First-principles data

Within r2SCAN meta-GGA, Ba2Ag5Al5 (Pmmm) is found to have an absorption of a small sphere in water (400 to 700 nm) of 18 μm²/μm³ and an absorption of a small sphere in water (700 to 1350 nm) of 5.8 μm²/μm³. Within r2SCAN meta-GGA, Ba2Pt6GaB (R-3m) is found to have an absorption of a small sphere in water (400 to 700 nm) of 17 μm²/μm³ and an absorption of a small sphere in water (700 to 1350 nm) of 4.1 μm²/μm³. Within r2SCAN meta-GGA, B2 MgRh is found to have an absorption of a small sphere in water (400 to 700 nm) of 27 μm²/μm³ and an absorption of a small sphere in water (700 to 1350 nm) of 5.1 μm²/μm³. Within r2SCAN meta-GGA, In3O3N (Ima2) is found to have an absorption of a small sphere in water (400 to 700 nm) of 4.0 μm²/μm³ and an absorption of a small sphere in water (700 to 1350 nm) of 1.4 μm²/μm³. Mg3CuGa2 (Ibam) was studied in r2SCAN meta-GGA, where its absorption of a small sphere in water (400 to 700 nm) equals 8.9 μm²/μm³ and its absorption of a small sphere in water (700 to 1350 nm) equals 3.9 μm²/μm³. Within r2SCAN meta-GGA, Ag3Au4 (I4/mmm) is found to have an absorption of a small sphere in water (400 to 700 nm) of 34 μm²/μm³ and an absorption of a small sphere in water (700 to 1350 nm) of 1.1 μm²/μm³. Within r2SCAN meta-GGA, CuSe2 (Pa-3) is found to have an absorption of a small sphere in water (400 to 700 nm) of 14 μm²/μm³ and an absorption of a small sphere in water (700 to 1350 nm) of 17 μm²/μm³. Au2InGeTe4 (I-4) was studied in r2SCAN+rVV10, where its absorption of a small sphere in water (400 to 700 nm) equals 12 μm²/μm³ and its absorption of a small sphere in water (700 to 1350 nm) equals 4.4 μm²/μm³. Y2Zn2Sn (Cmmm) was studied in r2SCAN meta-GGA, where its absorption of a small sphere in water (400 to 700 nm) equals 16 μm²/μm³ and its absorption of a small sphere in water (700 to 1350 nm) equals 6.7 μm²/μm³. Ir7Al (Fm-3m) was studied in r2SCAN meta-GGA, where its absorption of a small sphere in water (400 to 700 nm) equals 9.8 μm²/μm³ and its absorption of a small sphere in water (700 to 1350 nm) equals 2.5 μm²/μm³. Within r2SCAN+rVV10, Bi3Se4 (R-3m) is found to have an absorption of a small sphere in water (400 to 700 nm) of 6.3 μm²/μm³ and an absorption of a small sphere in water (700 to 1350 nm) of 6.2 μm²/μm³. Within r2SCAN meta-GGA, Sr2Pd21As6 (Fm-3m) is found to have an absorption of a small sphere in water (400 to 700 nm) of 20 μm²/μm³ and an absorption of a small sphere in water (700 to 1350 nm) of 4.6 μm²/μm³. Within r2SCAN meta-GGA, MgPdPt6 (P4/mmm) is found to have an absorption of a small sphere in water (400 to 700 nm) of 14 μm²/μm³ and an absorption of a small sphere in water (700 to 1350 nm) of 2.6 μm²/μm³. Mg3Ni4Al (P4/mmm) was studied in r2SCAN meta-GGA, where its absorption of a small sphere in water (400 to 700 nm) equals 23 μm²/μm³ and its absorption of a small sphere in water (700 to 1350 nm) equals 5.8 μm²/μm³. Within r2SCAN+rVV10, La6SbP2S3 (C2/m) is found to have an absorption of a small sphere in water (400 to 700 nm) of 10 μm²/μm³ and an absorption of a small sphere in water (700 to 1350 nm) of 21 μm²/μm³. Within r2SCAN meta-GGA, MgHf2N3 (Pnma) is found to have an absorption of a small sphere in water (400 to 700 nm) of 27 μm²/μm³ and an absorption of a small sphere in water (700 to 1350 nm) of 14 μm²/μm³.